DFT results

According to r2SCAN+rVV10, the band of the bend of CH bonded to two C and Ru (the 6th highest in wavenumber of 6 such; 3 modes per cell) at the reacting site after the step Ru(EtCp)2 → C14H17Ru* + H* (Ru(EtCp)2 dissociates at a C-H bond of an ethyl's CH3) on Ir(111) covered by a quarter monolayer of fcc-hollow O in a (2×2) structure (simulation cell of 1.0 nm²) (remark: such values missed their lab check in r2SCAN+rVV10; the product may have lower forms) has a harmonic wavenumber (intensity-weighted mean) of 816 cm-1 and a harmonic wavenumber with D in place of H of 642 cm-1. According to r²SCAN, a pair made of a Si atom occupying a Ga lattice site and a Ga vacancy in wurtzite gallium nitride (charge -1, C1 symmetry, local vibrational mode: the 3rd highest of 6 found about its light atoms, mainly a stretch of N-Si) (remark: the defect has a further local mode, which wasn't calculated; may lie within the host's longitudinal optical band) has a harmonic wavenumber of 750 cm-1. According to GGA-PBEsol, the band of the symmetric C-H stretch of CH3 bonded to Hf (one mode per cell) at the reacting site after the step O-H* + Hf(MeCp)2Me(OMe) → O-Hf(MeCp)Me(OMe)* + MeCpH on alpha-cristobalite SiO2 (101) surface carrying 4.9 × 10¹⁴ single silanols/cm² (simulation cell of 1.6 nm²) (remark: such values missed their lab check in r2SCAN+rVV10; the product may have lower forms) has a harmonic wavenumber of 2919 cm-1. According to r2SCAN+rVV10, the band of the antisymmetric deformation of CH3 bonded to two Si (mixed with the antisymmetric deformation of CH3 bonded to N; the higher in wavenumber of 2 such; one mode per cell) at the reacting site after the step SiMe3(NMe2) → SiMe3* + NMe2* on pristine β-Si3N4(0001) (simulation cell of 1.5 nm²) (remark: such values missed their lab check in r2SCAN+rVV10; the product may have lower forms) has a harmonic wavenumber of 1461 cm-1 and a harmonic wavenumber with D in place of H of 1062 cm-1. According to RPBE at r2SCAN's lattice, a pair made of a C atom occupying an O lattice site and an O vacancy in ferroelectric orthorhombic hafnium oxide (charge +2, at a 3-fold site of O, C1 symmetry, local vibrational mode: the only one, an asymmetric O-C-Hf stretch) (remark: its lab check passed, but had no case like this) has a harmonic wavenumber of 889 cm-1. According to HSE06, a pair made of a N atom occupying a Se lattice site and a Se vacancy in 2H-tungsten diselenide (2H polytype, at the measured lattice, charge -1, C1 symmetry, local vibrational mode: the 2nd highest of 4) (remark: the ground state's spin is unsure) has a harmonic wavenumber of 600 cm-1. According to RPBE at r2SCAN's lattice, a pair made of a N atom occupying an O lattice site and a Na atom occupying a Zn lattice site in wurtzite zinc oxide (charge +4, C1 symmetry, local vibrational mode: the highest of 5 found about its light atoms, mainly a stretch of O-N) (remark: its lab check passed, but had no case like this; further local modes may be missing) has a harmonic wavenumber of 1311 cm-1. According to RPBE, Si on Ge's site next to interstitial O in diamond-cubic Ge (Fd-3m) (at the measured lattice, charge 0, Cs symmetry, local vibrational mode: the 2nd highest of 4) has a harmonic wavenumber (64-site cell, one k-point) of 476 cm-1. According to PBEsol at r2SCAN's lattice, B on In's site next to interstitial H in zinc-blende InP (F-43m) (charge +1, C3v symmetry, local vibrational mode: the highest of 10, mainly a stretch of P-H) has a harmonic wavenumber (64-site cell, one k-point) of 2197 cm-1. At the r²SCAN level, Ga on Al's site next to interstitial H in θ-Al2O3 (C2/m) (charge -1, C1 symmetry, local vibrational mode: the 3rd highest of 3, a bend or wag of H across its bonds to Al and Al) shows a harmonic wavenumber of 1243 cm-1. At the rev-vdW-DF2 level, the band of the bend of SiH bonded to three Si (2 modes per cell) at the reacting site after the step SiH2Cl2(g) → SiH2Cl* + Cl* (at two neighbouring top atoms (bare Si and bare Si)) on H-terminated Si(111) (apart from the reaction site) (simulation cell of 1.2 nm²) (remark: the product may have lower forms) shows a harmonic wavenumber (intensity-weighted mean) of 602 cm-1. At the GGA-PBEsol level, the band of the torsion of CH3 bonded to N (3 modes per cell) at the reacting site after the step Hf(NMe2)4 → Hf(NMe2)3* + NMe2* on Ru(0001), with a quarter layer of O in hcp hollows (2×2) (1.0 nm² cell) (remark: such values missed their lab check in r2SCAN+rVV10; the product may have lower forms) shows a harmonic wavenumber (intensity-weighted mean) of 317 cm-1.